DFT results

Sn₂Ge₄SiC (Fmm2, orthorhombic), +0.8% uniaxial strain along [001] by GFN1-xTB (tight binding) (remark: without LO-TO splitting) → highest Γ-point phonon frequency 503 cm^-1
MgZnGeO₄ (Imma, orthorhombic) by rigid-ion Morse (force field) (remark: without LO-TO splitting) → highest Γ-point phonon frequency 849 cm^-1
CsRbV2P4 (F-43m) by DFT (r2SCAN) (remark: without LO-TO splitting) → highest Γ-point phonon frequency 524 cm^-1
inverse Heusler Fe₂CoSi by DFT (PBEsol) (remark: without LO-TO splitting) → highest Γ-point phonon frequency 341 cm^-1
eta-Hf3N2 (R-3m) by DFT (r2SCAN) (remark: without LO-TO splitting) → highest Γ-point phonon frequency 520 cm^-1
H₄SnN₂F₂ (C2/m, monoclinic) by DFT-LDA (remark: without LO-TO splitting) → highest Γ-point phonon frequency 3288 cm^-1
Mg2SnPbPAs3 (P1) by hybrid DFT (HSE06) (remark: without LO-TO splitting) → highest Γ-point phonon frequency 339 cm^-1
wurtzite MgSe (P63mc), -4.5% biaxial strain in the (10-10) plane by hybrid DFT (HSE06) (remark: without LO-TO splitting) → highest Γ-point phonon frequency 304 cm^-1